Simulation summary

YAgHfSe4 (P4122) | DFT-HSE06 | calculated band gap 1.56 eV
Co3Sb (Cmcm) | DFT-r2SCAN | volume 14.1 Å³ per atom